First-principles data

Formula	Method	Remark	Result
the reaction Ti(CH3CH(CH3)O)2* → Ti(CH3CH(CH3)O)* + CH3CH(CH3)O* on Si-terminated C49-TiSi2(021) (axes a < c < b)	harmonic transition-state theory on optB88-vdW//rev-vdW-DF2	the same calculation in rev-vdW-DF2 missed its lab check on barriers; the surface itself rearranges	log10 of the forward rate constant in s⁻¹ (200 °C) 7.1; log10 of the forward rate constant in s⁻¹ (300 °C) 8.2; log10 of the forward rate constant in s⁻¹ (400 °C) 9.0
step in which adsorbed CH<sub>2</sub>CN and adsorbed O react to give adsorbed CHCN and adsorbed OH on Mo(110)	harmonic transition-state theory on RPBE//rev-vdW-DF2	-	log10 of the forward rate constant in s⁻¹ (200 °C, per site at unit coverages) -4.0; log10 of the forward rate constant in s⁻¹ (300 °C, per site at unit coverages) -1.0; log10 of the forward rate constant in s⁻¹ (400 °C, per site at unit coverages) 1.1; log10 of the backward rate constant in s⁻¹ (300 °C, per site at unit coverages) 6.7